First-principles data

| Formula | Space group | System | Theory | Remark | Core-level N 1s binding-energy shift (relative to the perfect crystal) [eV] |
|---|---|---|---|---|---|
| wurtzite AlN | P63mc | Ge on Al's site next to a vacancy of N, charge 0, atom: N with 3 Al at 1.88 to 1.89 Å and 1 Ge at 1.97 Å, 2.0 Å from the defect | PBEsol ΔSCF on r²SCAN geometries | such values missed their lab check | -0.11 |